First-principles data

## BaEuSi4As4 (P42mc)
PBE+U results
lattice parameter along the a axis: 7.688 Å
c-axis length: 8.458 Å

## ordered YTa₀.₅Nb₀.₅O₄ (P2), at 8 GPa
PBE results
lattice parameter along the a axis: 5.081 Å
unit-cell edge length b: 5.361 Å
c-axis length: 5.269 Å
density: 6.745 g/cc
mean nearest-neighbor separation: 1.970 Å
shortest O–X distance (X in the first shell): 1.854 Å

## MnCdS₂ (Cm), -1.6% uniaxial strain along [010]
PBEsol results
lattice parameter along the a axis: 6.876 Å
unit-cell edge length b: 3.946 Å
c-axis length: 6.560 Å
density: 4.319 g/cc
mean nearest-neighbor separation: 2.389 Å
shortest S–X distance (X in the first shell): 2.353 Å

## AgBiGe2P4 (I-4), -1% biaxial strain in the (001) plane
PBE results
lattice parameter along the a axis: 5.934 Å
c-axis length: 10.87 Å
density: 5.084 g/cc
mean nearest-neighbor separation: 2.436 Å
shortest P–X distance (X in the first shell): 2.359 Å
distance from phosphorus to the furthest atom in its first coordination sphere: 2.799 Å

## La₂PN (P4/mmm)
PBE results
lattice parameter along the a axis: 4.047 Å
c-axis length: 5.746 Å
density: 5.694 g/cc
mean nearest-neighbor separation: 2.862 Å

## gamma-MoC (P-6m2), at 6 GPa
PBE results
lattice parameter along the a axis: 2.899 Å
c-axis length: 2.815 Å
density: 8.750 g/cc
mean nearest-neighbor separation: 2.187 Å
shortest Mo–X distance (X in the first shell): 2.187 Å
distance from molybdenum to the furthest atom in its first coordination sphere: 2.187 Å
lab value: MoC (simple hexagonal, P-6m2) at ambient pressure: a = 2.893 Å; MoC (γ, hexagonal, P-6m2) at ambient pressure: density 8.65 g/cm³

## LaBrCl2 (Pm), -3% uniaxial strain along [100]
PBEsol results
lattice parameter along the a axis: 7.276 Å
unit-cell edge length b: 4.408 Å
c-axis length: 7.565 Å
density: 4.486 g/cc
mean nearest-neighbor separation: 2.936 Å
shortest La–X distance (X in the first shell): 2.859 Å

## WTiZnO₆ (Cm), +2% uniaxial strain along [100]
LDA results
lattice parameter along the a axis: 9.686 Å
unit-cell edge length b: 3.682 Å
c-axis length: 6.351 Å
density: 6.357 g/cc
mean nearest-neighbor separation: 1.824 Å
shortest O–X distance (X in the first shell): 1.753 Å

## TaO2F (P42/mmc), at 6 GPa
PBE results
lattice parameter along the a axis: 3.935 Å
c-axis length: 7.702 Å
density: 6.458 g/cc
mean nearest-neighbor separation: 1.947 Å
shortest Ta–X distance (X in the first shell): 1.925 Å
distance from tantalum to the furthest atom in its first coordination sphere: 1.968 Å

## ZnPbO₂ (P4mm), at 6 GPa
rev-vdW-DF2 results
lattice parameter along the a axis: 3.989 Å
c-axis length: 3.591 Å
density: 8.850 g/cc
mean nearest-neighbor separation: 2.111 Å
average distance from the Pb site to its 4 nearest neighbors: 2.408 Å

## ordered In₀.₈Ga₀.₂P₀.₄As₀.₆ (R3m)
PBEsol results
lattice parameter along the a axis: 4.185 Å
c-axis length: 51.39 Å
density: 5.214 g/cc
mean nearest-neighbor separation: 2.542 Å
shortest P–X distance (X in the first shell): 2.503 Å
distance from phosphorus to the furthest atom in its first coordination sphere: 2.557 Å

## ordered W₀.₅Mo₀.₅SeTe (P3m1)
PBE+D3(BJ) results
lattice parameter along the a axis: 3.387 Å
c-axis length: 13.20 Å
density: 8.773 g/cc
mean nearest-neighbor separation: 2.600 Å
shortest Se–X distance (X in the first shell): 2.539 Å
distance from selenium to the furthest atom in its first coordination sphere: 2.547 Å

## Zr₃CN (R-3), -2% biaxial strain in the (0001) plane
PBEsol results
lattice parameter along the a axis: 5.538 Å
c-axis length: 16.02 Å
density: 7.015 g/cc
mean nearest-neighbor separation: 2.250 Å
shortest C–X distance (X in the first shell): 2.257 Å
distance from carbon to the furthest atom in its first coordination sphere: 2.295 Å

## In₂PCl (P-6m2)
rev-vdW-DF2 results
lattice parameter along the a axis: 4.182 Å
c-axis length: 17.83 Å
density: 3.640 g/cc
mean nearest-neighbor separation: 2.666 Å

## SiGe (R-3m)
PBE results
lattice parameter along the a axis: 3.967 Å
c-axis length: 19.46 Å
density: 3.784 g/cc
mean nearest-neighbor separation: 2.420 Å
shortest Si–X distance (X in the first shell): 2.409 Å
distance from silicon to the furthest atom in its first coordination sphere: 2.431 Å

## AsTaF₈ (Cmmm), at 2 GPa
PBE+D3(BJ) results
lattice parameter along the a axis: 5.740 Å
unit-cell edge length b: 7.082 Å
c-axis length: 6.759 Å
density: 4.930 g/cc
mean nearest-neighbor separation: 1.905 Å
shortest Ta–X distance (X in the first shell): 1.888 Å